Simulation summary

MACE-MPA-0+D3(BJ) (machine-learned potential) predicts that triclinic SnSiGe<sub>2</sub>O<sub>8</sub> (P-1) (remark: doubtful: the cell and its end members may not have kept one structure) has a mixing energy relative to SnGeO<sub>4</sub> and SiGeO<sub>4</sub> in the P21/c structure of -15.39 meV/atom.